{"formula": "α-cristobalite SiO2(101) with a single-silanol density of 4.9 nm⁻²", "case": "band of the torsion of OH bonded to Si (mixed with the bend of OH bonded to Si; one mode per cell) at the reacting site after the step O-HfI3* + NH3 → O-HfI2(NH2)* + HI (earlier: HfI4 binds at O-H and loses I as HI), cell area 1.6 nm²", "xc": "r2SCAN+rVV10", "remark": "not checked against measurements; the product may have lower forms", "integrated IR absorption intensity per cell, polarised along the surface normal [km/mol]": 30}